{"compound": "Rb2NpPuS4", "space_group": "P2/m", "method": "r2SCAN+rVV10", "mean atomic volume [Å³/atom]": 28.5}
{"compound": "BaMgFeF7", "space_group": "P2_1/c", "method": "r2SCAN+U", "hole effective mass mh* at 8° to the [10−1] axis [m_e]": 30}
{"compound": "C4H2N2O2STl2", "space_group": "P2_1/c", "method": "r2SCAN+rVV10", "hole effective mass along [100] [m_e]": 1.8, "hole effective mass perpendicular to the ab plane [m_e]": 7.7, "hole effective mass along b [m_e]": 9.5}
{"compound": "Mg2Ag5In2", "space_group": "Amm2", "method": "DFT (r2SCAN)", "imaginary part of the dielectric constant due to interband transitions at 0.5 eV": 32, "imaginary part of the dielectric constant due to interband transitions at 0.75 eV": 22, "imaginary part of the dielectric constant due to interband transitions at 1 eV": 26, "imaginary part of the dielectric constant due to interband transitions at 1.25 eV": 28, "imaginary part of the dielectric constant due to interband transitions at 1.5 eV": 38, "imaginary part of the dielectric constant due to interband transitions at 2 eV": 29}
{"compound": "Ta4Nb4Ru", "space_group": "I4/mmm", "method": "DFT (r2SCAN)", "mean atomic volume [Å³/atom]": 17.4}
{"compound": "K2YbMgAs2", "space_group": "P-4m2", "method": "r2SCAN+rVV10", "mean atomic volume [Å³/atom]": 29.1}
{"compound": "SrMg2In2", "space_group": "I4/mmm", "method": "DFT (r2SCAN)", "remark": "metallic, and in good metals electrons carry most of the heat", "Pugh ratio (K/G)": 2.39, "vl [km/s]": 3.73, "transverse speed of sound [km/s]": 1.93, "average speed of sound [km/s]": 2.17, "ΘD [K]": 212, "glass limit of κ_lat [W m-1 K-1]": 0.46}
{"compound": "PrP3O9·3H2O", "space_group": "P-6", "method": "DFT (r2SCAN)", "bulk modulus [GPa]": 44}
{"compound": "Pd3Pt2", "space_group": "I4/mmm", "method": "DFT (r2SCAN)", "remark": "metallic, and in good metals electrons carry most of the heat", "Pugh ratio (K/G)": 3.34, "vl [km/s]": 4.39, "transverse speed of sound [km/s]": 2.03, "average speed of sound [km/s]": 2.29, "ΘD [K]": 276, "glass limit of κ_lat [W m-1 K-1]": 0.77}
{"compound": "Rh2SnBi", "space_group": "P-6m2", "method": "DFT (r2SCAN)", "modulus of elasticity in shear [GPa]": 52.3, "elastic modulus [GPa]": 139, "Poisson's ratio": 0.33, "ρ_calc [g/cc]": 11.1, "bulk modulus −V(∂P/∂V) [GPa]": 138, "universal anisotropy factor AU": 1.3}
{"compound": "PaCuPO", "space_group": "P4/nmm", "method": "DFT (r2SCAN)", "net magnetization [T]": 0.17, "spin polarization P at the Fermi energy [%]": 78}
{"compound": "CaNi3AlB", "space_group": "P6/mmm", "method": "DFT (r2SCAN)", "free-carrier plasma energy without interband screening [eV]": 3.33, "minimum unscreened plasma energy over polarizations [eV]": 2.84, "lowest plasmon excitation energy [eV]": 4.39, "width of the transparent window on the high-energy side of the plasmon [eV]": 0.00, "−ε1/ε2 at 633 nm": 0.35, "solar absorptance αs (opaque) [%]": 43}
{"compound": "Li4CrReO6", "space_group": "C2", "method": "r2SCAN+U shifted to the HSE06 gap", "refractive index at 589 nm in a direction 32° from the b axis": 1.10, "index of refraction at 589 nm almost perpendicular to the ab-plane": 1.71, "real part of the refractive index at 589 nm with the electric field 32° off the a axis": 2.23}
{"compound": "TiMnPd2", "space_group": "I4/mmm", "method": "DFT (r2SCAN)", "avg. Bader vol. (Ti) [Å^3]": 10.2, "avg. Bader vol. (Mn) [Å^3]": 12.2, "avg. Bader vol. (Pd) [Å^3]": 18.9}
{"compound": "Y2Ir4GaSn3", "space_group": "P-4m2", "method": "DFT (r2SCAN)", "free-carrier plasma energy without interband screening [eV]": 3.76, "minimum unscreened plasma energy over polarizations [eV]": 2.88, "lowest plasmon excitation energy [eV]": 16.98, "solar absorptance αs (opaque) [%]": 44, "luminous transmittance of a 10 nm thick film [%]": 28, "hyperbolic bandwidth [eV]": 0.00}
{"compound": "Hf(SO4)2", "space_group": "Pnma", "method": "DFT (r2SCAN)", "electron effective mass along b [m_e]": 0.62, "conduction-band effective mass along c [m_e]": 4.0, "effective mass of electrons along the crystallographic a axis [m_e]": 31}